At the HSE06+D3(BJ) level, C4S6 (P21/c, no. 14) (at a pressure of 3 GPa) shows a calculated electronic band gap of 1.86 eV. According to HSE06+D3(BJ), Hf4ZrS10 (C2/m, no. 12) (+4.5% shear deformation between [010] and [001]) has a calculated electronic band gap of 1.71 eV. According to DFT-HSE06, V4Cd5O12 (C2/c, no. 15) has a calculated electronic band gap of 1.55 eV. According to HISS, WCoNi2Ge2 (P4mm, no. 99) has a calculated electronic band gap of 0.00 eV. According to MN12-SX, NbO (Pm-3m) has a calculated electronic band gap of 0.00 eV. As measured, NbO (Pm-3m) has a band gap of 0 eV (NaCl type, a metal, no gap). According to DFT-PBEsol, Ge (germanium) (C2/m, no. 12) has a calculated electronic band gap of 0.00 eV. At the DFT-PBEsol level, γ-manganous sulfide (P63mc, no. 186) (AFM ↑↓↑↓) shows a calculated electronic band gap of 0.56 eV. According to DFT-HSE06, Mn2B3 (Cmcm) (spins ferromagnetic) has a calculated electronic band gap of 0.00 eV. At the HSE12 level, CO2 (carbon dioxide) (P42/mnm, no. 136) shows a calculated electronic band gap of 8.84 eV. According to SCAN, Mg2Sn4CN (P-3m1, no. 164) has a calculated electronic band gap of 0.00 eV. At the HSE12 level, Y2AuAg3 (P4mm, no. 99) shows a calculated electronic band gap of 0.00 eV. At the DFT-HSE06 level, In3Al2As2Sb3 (R3m, no. 160) (keeping the In3Al2P2Sb3 lattice) shows a calculated electronic band gap of 0.49 eV. At the DFT-r2SCAN level, LaNiCuSi2 (P4/nmm, no. 129) (ε_biax = +1.5% in the (001) plane) shows a calculated electronic band gap of 0.00 eV. According to DFT-HSE06, YPd4Cu2Si (R-3m, no. 166) (ε_biax = -1.5% in the (0001) plane) has a calculated electronic band gap of 0.00 eV. At the DFT-HSE06 level, InB5P3As3 (Cm) (+4.5% shear strain between [100] and [010]) shows a calculated electronic band gap of 0.00 eV. At the DFT-HSE06 level, Nb10Pb7 (P-31m, no. 162) (ε_biax = -1.6% in the (0001) plane) shows a calculated electronic band gap of 0.00 eV.